Ba3 Ge1 O5 [I4/mcm, tetragonal], neutral vacancy on the O sublattice, 16l site at (0.13, 0.63, 0.34), under O-rich conditions / DFT-r2SCAN / unrelaxed formation energy 4.79 eV / change of net moment 0.0 μB
Cr3Si [Pm-3n], neutral Si vacancy, Si-rich / DFT-r2SCAN / unrelaxed formation energy 4.24 eV / change of net moment 0.0 μB
YIrGe2 [Immm], neutral Ir vacancy, Ir-rich / DFT-r2SCAN / unrelaxed formation energy 2.74 eV / change of net moment 0.0 μB
Ge3 Pr2 Zn6 [P-62m, hexagonal], neutral vacancy on the Ge sublattice, Ge-rich regime / DFT-r2SCAN / unrelaxed formation energy 2.39 eV
cubic silicon diarsenide, neutral vacancy on the As sublattice, As-rich regime / DFT-r2SCAN / unrelaxed formation energy 2.03 eV
Rh3In2S2 [R-3m], neutral In vacancy, site 3b at 0 0 0.5, In-rich / DFT-r2SCAN / unrelaxed formation energy 2.93 eV / change of net moment 0.0 μB
hexagonal strontium aluminate [P63, hexagonal], neutral vacancy on the O sublattice, Wyckoff position 6c at (0.09, 0.37, 0.51), O-rich limit / DFT-r2SCAN / unrelaxed formation energy 6.88 eV / change of net moment 0.0 μB
stannite-type silver zinc tin sulfide, neutral vacancy on the Ag sublattice, Ag-rich regime / DFT-r2SCAN / unrelaxed formation energy 1.07 eV
lanthanum oxyorthosilicate [C2/c, monoclinic], neutral vacancy on the O sublattice, at (0.21, 0.13, 0.66), Wyckoff 8f, μ_O at the O-rich limit / DFT-r2SCAN / unrelaxed formation energy 6.38 eV / change of net moment 0.0 μB
K2NiF4-type C2S [I4/mmm, tetragonal], neutral vacancy on the Si sublattice, Si-rich regime / DFT-r2SCAN / unrelaxed formation energy 15.27 eV / change of net moment 2 μB
strontium orthoborate [R-3c, rhombohedral], neutral vacancy on the O sublattice, O-rich regime / DFT-r2SCAN / unrelaxed formation energy 6.78 eV / change of net moment 0.0 μB
La1 O2 Rb1 [R-3m, rhombohedral], neutral vacancy on the O sublattice, O-rich regime / DFT-r2SCAN / unrelaxed formation energy 7.00 eV / change of net moment 0.0 μB
ZrSi2-type hafnium disilicide, neutral vacancy on the Hf sublattice, Hf-rich regime / DFT-r2SCAN / unrelaxed formation energy 3.60 eV
Pt3Si [C2/m], neutral Si vacancy, Si-rich / DFT-r2SCAN / unrelaxed formation energy 2.82 eV / change of net moment 0.0 μB
Cu1 P10 [P-1, triclinic], neutral vacancy on the P sublattice, under P-rich conditions, 2i site with fractional coordinates 0.05, 0.32, 0.92 / r2SCAN+rVV10 / unrelaxed formation energy 2.97 eV / change of net moment 1 μB
Ir3 Mg1 Si7 [R-3c, rhombohedral], neutral vacancy on the Mg sublattice, Mg-rich regime / DFT-r2SCAN / unrelaxed formation energy 2.61 eV / change of net moment 0.0 μB